Q: What does DFT-LDA give for a CuInP2S6-type monolayer of CuInP2Se6 (at +4% biaxial strain, relaxed from a polar start, dipole pointing up) (remark: the same calculation in r2SCAN+rVV10 missed its lab check)?
A: The height of the mobile cation above the mid-plane of the layer is 1.302 angstrom.